Simulation summary

HSE06 run on ScAsS (space group P4/nmm), (100)-oriented surface, 10.9 Å film finished: electron affinity = 4.24 eV